interstitial H near the interface of SiO2 on Si(001) under 1.5% biaxial tension, 5.5 Å into the amorphous SiO2 from interface 1, bonded to 1 O at charge +1, bonded to 1 Si at charge -1 by TASK (remark: one site in one model; one charge is only metastable; its depth differs with its charge; the same calculation in HSE06 missed its lab check) -> defect level (0/-1) above E$_V$ of silicon -0.16 eV